Computed values

r2SCAN+rVV10 run on rearranged form of fluorinated α-Al2O3(1-102), with terminal F and bridging F, after adsorbing 4.9 HF per nm², 1.22 nm² supercell (remark: a rebuilt layer, which a real surface needn't reach; from a provisional projection) finished: initial-state average ICOHP of the back bonds to Al left unbroken, for surface O that gains 1 added H neighbours = -6.17 eV, final-state average ICOHP of the unbroken back bonds to Al of surface O atoms having 1 added H neighbours = -4.63 eV
r2SCAN+rVV10 run on I adsorbed on clean Al(100), coverage 9.4 nm⁻², 1.27 nm² supercell (remark: a rebuilt layer, which a real surface needn't reach; from a provisional projection) finished: ⟨ICOHP⟩ of intact Al–Al back bonds, before modification, surface Al sites taking up 1 added I = -1.94 eV, final-state average ICOHP of the unbroken back bonds to Al of surface Al atoms having 1 added I neighbours = -2.07 eV